We ran hybrid DFT (HSE06) on Pt4Sc2YLaMg2 (C222) and found that its DOS within ~0.4 eV of E_F is 0.546 states/eV per atom, its highest zone-center phonon frequency of the computed cell is 345.3 cm-1 and its enthalpy of mixing ΔH_mix from the I-4m2 end members MgLaScPt2 and MgYScPt2 is -0.036 meV/atom.
When La3Tl2Zn (P-3m1) is calculated with DFT (LDA), the DOS within ~0.4 eV of E_F is 1.005 states/eV per atom.
When intermetallic Li2LaPd2 (Fmmm) is calculated with optB88-vdW, the DOS within ~0.4 eV of E_F is 0.404 states/eV per atom.
We ran DFT (LDA) on BaSr3Ni4Si4 (I4mm) (+2.25% biaxial strain in the (100) plane, other dimensions held) and found that its DOS within ~0.4 eV of E_F is 0.713 states/eV per atom.
When C15 Cr2Zr is calculated with DFT (LDA), the DOS within ~0.4 eV of E_F is 0.846 states/eV per atom.
We ran DFT (r2SCAN) on Ta3Nb2Bi (Cmmm) and found that its DOS within ~0.4 eV of E_F is 0.668 states/eV per atom, its highest zone-center phonon frequency of the computed cell is 224.2 cm-1 and its enthalpy of mixing ΔH_mix from the Cmmm end members Nb5Bi and Ta5Bi is 13.28 meV/atom.
We ran DFT-PBEsol on intermetallic Mg2Pt2Ga (C2/m) and found that its DOS within ~0.4 eV of E_F is 0.320 states/eV per atom.
When intermetallic Nb2Ni3RhAl6 (I4mm) (external pressure of 20 GPa) is calculated with SG4, the DOS within ~0.4 eV of E_F is 0.435 states/eV per atom.